DFT results

Crystal, Symmetry, Functional, Electronic permittivity, Lowest optical vibration at Γ [cm⁻¹], "Highest vibration at Γ, with the longitudinal shift [cm⁻¹]"
rhombohedral Ba3(BO3)2, R-3c, r2SCAN, 3.11, 14, 1292